DFT results

## Sc2In3Al (space group Cmmm), (151) surface
r²SCAN results
surface energy per unit area: 1.06 J/m²

## Ca2HgS4Zn(103) (space group I-4)
r²SCAN results
remark: may be polar
surface energy per unit area: 0.74 J/m²

## O4PbZr(112) (space group I41/a)
r²SCAN+rVV10 results
surface energy per unit area: 1.30 J/m²

## AgAl4InTe8(100) (space group C2)
r²SCAN results
surface energy per unit area: 0.35 J/m²

## InAlBi2 (space group I-42d), (110) surface
r²SCAN results
surface energy per unit area: 0.39 J/m²

## GeLiTe2(100) (space group P-1)
r²SCAN results
surface energy per unit area: 0.14 J/m²

## AgGaMg2S4(100) (space group Pmn21)
r²SCAN+rVV10 results
surface energy per unit area: 0.67 J/m²

## chalcopyrite As2BeSn(111)
r²SCAN+rVV10 results
remark: may be polar
surface energy per unit area: 1.07 J/m²

## Bi2MnO6Sc(110) (space group C2/c)
r²SCAN results
remark: may be polar
surface energy per unit area: 0.99 J/m²

## Au2InTe3(11-2) (space group Cc)
r²SCAN+rVV10 results
surface energy per unit area: 0.41 J/m²

## Cu2NbNi5(001) (space group I4/mmm), spin polarization neglected
r²SCAN results
surface energy per unit area: 1.93 J/m²

## zinkosite (O4SZn), (111) slab
r²SCAN results
surface energy per unit area: 0.60 J/m²